DFT results

MACE-MPA-0 (machine-learned potential) predicts that Ga5P2As3 [#44] (remark: without LO-TO splitting) has a highest Γ-point phonon frequency of 342 cm⁻¹.

MACE-MPA-0 (machine-learned potential) predicts that CoAl [#166] has a volume of 12 Å^3/atom.

PBE+D3(BJ) predicts that a neutral W vacancy in WSe2 [P63/mmc] (under -1.2% of biaxial strain in the (0001) plane, 24-atom cell, W-rich) has an E_form of 4.8 eV.

GGA-PBE predicts that the (10-10) Al5InN6 surface [#157] (4.8 Å film) has a surface energy of 2.2 J/m2.

GGA-PBE predicts that a (10-10) slab of ZnS (about 10 Å thick, with O for the outermost S) has an ionization potential of 5.7 eV.

MACE-MPA-0 (machine-learned potential) gives MgZn3S2Se2 [#156] a volume of 23 Å^3/atom.

SCAN gives a two-dimensional structure of BiSb3Se2Te4 an electron affinity (EA) of 4.3 eV.

GGA-PBEsol gives Pb2Sn4Se3Te3 [#10] a separation of the closest pair of atoms of 2.980 angstrom.